Within rev-vdW-DF2, an ordered monolayer of the phosphonic acid C6H2F5O3P (R-PO(OH)2 → RPO3H* + H*, R = pentafluorophenyl, H* on a surface anion) on clean AlN(10-10) surface (2.59 molecules per nm², 2 per cell) (remark: protons moved, so the layer isn't quite the equation's product) is found to have a mean number of bonds to the surface of 2 per molecule and a mean bond length from the molecule's O to the surface's Al of 1.77 Å.
Within PBEsol on HSE06 geometries, Ag on Zn's site next to interstitial H in wurtzite ZnO in P63mc (charge +1, spin 1/2, about Cs symmetry, nucleus: Ag with 3 O at 2.02 to 2.17 Å and 1 H at 2.05 Å, part of the defect and with the most spin) (remark: transition-metal guests' couplings missed their lab check; sensitive to the k-mesh; the orbital term is left out, and may be large) is found to have an isotropic ¹⁰⁷Ag hyperfine coupling a of -52.3 MHz and an axial ¹⁰⁷Ag hyperfine coupling b (A∥ = a + 2b) of 17.8 MHz.
An Y_Al-Ca_Al pair in alpha-Al2O3 in R-3c, No. 167 (charge 0, spin 1/2, about C1 symmetry, nucleus: Al with 6 O at 1.81 to 1.98 Å, 1.96 Å from the atom with the most spin) was studied in r2SCAN on HSE06 geometries, where its net spin on the atom (in its Voronoi cell) equals -0.007 electrons.
Within r2SCAN on r2SCAN+rVV10 geometries, a Br atom (in Br2HHfO; bonded to Hf) of the adsorbed product of the step O-HfBr3* + H2O → O-HfBr2(OH)* + HBr (earlier: HfBr4 binds at O-H and loses Br as HBr) on hydroxylated monoclinic HfO2(-111) surface (2.3 terminal OH/nm², 2.3 bridging OH/nm²) (coverage 0.76 per nm²) (remark: the product may have lower forms) is found to have a Bader charge of Br (ground state) of -0.64 e, a Bader charge of Br (with the core hole, counting its charge) of 0.12 e and an adsorbate's gain of Bader electrons with the core hole (which overstates the charge transfer) of 0.22.